Calculated properties

initially bare Ni(111), after adsorbing 9.6 Cl per nm², 0.62 nm² cell
functional: rev-vdW-DF2//r2SCAN+rVV10
remark: r2SCAN+rVV10 missed its lab check on level shifts
Φ: 5.57 eV
work function change upon surface modification: 0.23 eV

anatase TiO2 with 2 Lu for Ti and 1 O vacancy in 8 formula units, lowest arrangement found, stress-free
functional: LDA
remark: the same calculation in r2SCAN+rVV10 missed its lab check; the anatase cell is probably only metastable; the anatase cell is partly reconstructed; these methods wrongly put other TiO2 phases below rutile
ΔE_tot w.r.t. the rutile-type phase: -59.3 meV per formula unit

orthorhombic Pca2_1 HfO2 with Gd and Ti on 6.25% and 3.12% of the cation sites and compensating V_O on 1.56% of the O sites, cell and ions relaxed to zero stress, single Hf29Gd2TiO63 SQS cell, single-domain state, 1 along the long axis, 3 along P measured from the fluorite phase
functional: r2SCAN+rVV10
remark: not checked against measurements
C44: 88 GPa
C55: 82 GPa
C66: 123 GPa

a 5-layer stack of BN in Ab Bc Ab Ca Ac stacking, sites lettered from the bottom, anions in capitals
functional: rev-vdW-DF2
remark: not checked against measurements
mean on-site electrostatic potential of layer 2 with respect to that of layer 1 (layers labeled from the bottom): 157.1 mV
mean on-site electrostatic potential of layer 3 with respect to that of layer 2 (layers labeled from the bottom): -134.1 mV
mean on-site electrostatic potential of layer 4 with respect to that of layer 3 (layers labeled from the bottom): -139.8 mV
mean on-site electrostatic potential of layer 5 with respect to that of layer 4 (layers labeled from the bottom): -30.8 mV

(100) surface of tetragonal (P42/nmc) ZrO2, indexed on the primitive cell, with water at a chemical potential of -1.5 eV from a free molecule's energy at 0 K, lowest termination found
functional: r2SCAN+rVV10
remark: not checked against measurements
water coverage: 2.7 H2O per nm²

a-In–Ga–Zn–O with cation ratio In:Ga:Zn = 3:1:1, Ga atom (bonded to 4 O; 3.83 Å from the defect) at an O vacancy (charge 0; the missing O was bonded to 2 In and 2 Zn; nearest metals In at 1.7 Å, Zn at 2.1 Å, In at 2.2 Å, Zn at 2.6 Å and Ga at 3.2 Å)
functional: r²SCAN
remark: such values missed their lab check; a learned potential made the glass; the sign means little, as η is near 1
⁷¹Ga quadrupolar coupling constant C_Q: 21.9 MHz
EFG asymmetry parameter η: 0.94

reaction AlH(CH3)2* + RuF5* → AlH(CH3)2F* + RuF4* on the Al-terminated RuAl(100) surface
functional: optB88-vdW//rev-vdW-DF2
remark: this method puts whole depositions too far uphill
Δ_rE for separately adsorbed species: -2.13 eV

beta-Si3N4 (P63/m, no. 176), Fe_i defect, charge 0, spin 1, about S6 symmetry, nucleus: Si with 4 N at 1.73 to 1.74 Å, 4.53 Å from the atom with the most spin, mean of 6 alike
functional: r2SCAN on HSE06 geometries
remark: the isotropic part lacks core polarization
A_iso(²⁹Si): 0.89 MHz
b(²⁹Si) (A∥ = a + 2b): -0.23 MHz

dehydrated a-SiO2 (strained, exposed Si sites, 1.4 free OH nm⁻²), C atom (bonded to 3 H and C) of intact adsorbed BuSH, areal coverage of 0.69 per square nanometer
functional: PBEsol ΔSCF on r2SCAN+rVV10 geometries
remark: its lab check passed, but had no case like this; one small patch, and a learned potential made the glass; the surface is metastable, as it has a lower form
BE(C 1s) relative to E_vac of the surface prior to adsorption (single-line experimental calibration): 290.25 eV

the reaction Al(N(CH3)2)2Br* → Al(N(CH3)2)Br* + N(CH3)2* on Al-terminated Al3Ta(110)
functional: r2SCAN+rVV10//rev-vdW-DF2
remark: the same calculation in rev-vdW-DF2 missed its lab check
E_TS − E_IS, with the adsorbed reactant as initial state: 1.04 eV
transition-state level on the energy profile, with the gas-phase reactant as zero: -2.31 eV

dissociative electron attachment to gas-phase H3PO3 yielding HOPHO2⁻ + H, parent molecule: phosphonic acid
functional: PBE0-D3(BJ)//ωB97X-D3(BJ)
remark: not checked against measurements
thermochemical threshold at 0 K: 0.66 eV

gas-phase reaction Si(NMe2) → Si + NMe2
functional: a collision-limit estimate on ωB97M-V//PBE0-D3(BJ)
remark: not checked against measurements
maximum possible log10 k∞ at 200 °C, k∞ in s⁻¹: -25.1
maximum possible log10 k∞ at 300 °C, k∞ in s⁻¹: -17.7
maximum possible log10 k∞ at 400 °C, k∞ in s⁻¹: -12.5